Compound & Functional & Remark & Result \\
\hline
gas-phase reaction AlI3 + H2O → AlI2(OH) + HI & transition-state theory on ωB97M-V//PBE0-D3(BJ) & not checked against measurements; the saddle lies below the separated products; the reactants first form a complex; the barrier from the reactants' complex may be much higher & log10 of the reaction frequency per molecule (s⁻¹) in 100 Pa of co-reactant at 200 °C 4.0; log10 of the reaction frequency per molecule (s⁻¹) in 100 Pa of co-reactant at 300 °C 3.9; log10 of the reaction frequency per molecule (s⁻¹) in 100 Pa of co-reactant at 400 °C 3.9 \\
gas-phase reaction InEt3 + H2O → InEt2(OH) + C2H6 & transition-state theory on ωB97M(2)//PBE0-D3(BJ) & not checked against measurements; the barrier from the reactants' complex may be much higher & log10 of the reaction frequency per molecule (s⁻¹) in 100 Pa of co-reactant at 200 °C -1.9; log10 of the reaction frequency per molecule (s⁻¹) in 100 Pa of co-reactant at 300 °C -1.1; log10 of the reaction frequency per molecule (s⁻¹) in 100 Pa of co-reactant at 400 °C -0.6 \\
gas-phase reaction RuCp(allyl)(CO) + H2 → Ru(allyl)H(CO) + CpH & transition-state theory on CCSD(T)//PBE0-D3(BJ) & not checked against measurements; the saddle lies below the separated products; oxidative addition wasn't searched & log10 of the reaction frequency per molecule (s⁻¹) in 100 Pa of co-reactant at 200 °C -17.9; log10 of the reaction frequency per molecule (s⁻¹) in 100 Pa of co-reactant at 300 °C -14.0; log10 of the reaction frequency per molecule (s⁻¹) in 100 Pa of co-reactant at 400 °C -11.2 \\
the gas-phase reaction WOCl4 + HF → WOFCl3 + HCl & transition-state theory on PBE0-D3(BJ) & not checked against measurements; the barrier from the reactants' complex may be much higher & log10 of the reaction frequency per molecule (s⁻¹) in 100 Pa of co-reactant at 200 °C -0.2; log10 of the reaction frequency per molecule (s⁻¹) in 100 Pa of co-reactant at 300 °C 0.4; log10 of the reaction frequency per molecule (s⁻¹) in 100 Pa of co-reactant at 400 °C 0.7 \\
the gas-phase reaction Ti(NEt2)4 + HF → TiF(NEt2)3 + HNEt2 & transition-state theory on r2SCAN-D4//PBE0-D3(BJ) & not checked against measurements; the reactants first form a complex; the barrier from the reactants' complex may be much higher & log10 of the reaction frequency per molecule (s⁻¹) in 100 Pa of co-reactant at 300 °C 6.3; log10 of the reaction frequency per molecule (s⁻¹) in 100 Pa of co-reactant at 400 °C 5.6 \\
gas-phase reaction SiH2(NMe2)2 + H2O → SiH(NMe2)2(OH) + H2 & transition-state theory on r2SCAN-D4//PBE0-D3(BJ) & not checked against measurements; the barrier from the reactants' complex may be much higher & log10 of the reaction frequency per molecule (s⁻¹) in 100 Pa of co-reactant at 200 °C -9.8; log10 of the reaction frequency per molecule (s⁻¹) in 100 Pa of co-reactant at 300 °C -7.7; log10 of the reaction frequency per molecule (s⁻¹) in 100 Pa of co-reactant at 400 °C -6.3 \\
gas-phase reaction PdCp(allyl) + NH3 → Pd(allyl)(NH2) + CpH & transition-state theory on CCSD(T)//PBE0-D3(BJ) & not checked against measurements; the saddle lies below the separated products; the barrier from the reactants' complex may be much higher & log10 of the reaction frequency per molecule (s⁻¹) in 100 Pa of co-reactant at 200 °C -8.0; log10 of the reaction frequency per molecule (s⁻¹) in 100 Pa of co-reactant at 300 °C -6.2; log10 of the reaction frequency per molecule (s⁻¹) in 100 Pa of co-reactant at 400 °C -4.9 \\
gas-phase reaction TiCp2Cl2 + H2O → TiCp2Cl(OH) + HCl & transition-state theory on ωB97M(2)//PBE0-D3(BJ) & not checked against measurements; the barrier from the reactants' complex may be much higher & log10 of the reaction frequency per molecule (s⁻¹) in 100 Pa of co-reactant at 200 °C -8.4; log10 of the reaction frequency per molecule (s⁻¹) in 100 Pa of co-reactant at 300 °C -6.6; log10 of the reaction frequency per molecule (s⁻¹) in 100 Pa of co-reactant at 400 °C -5.4 \\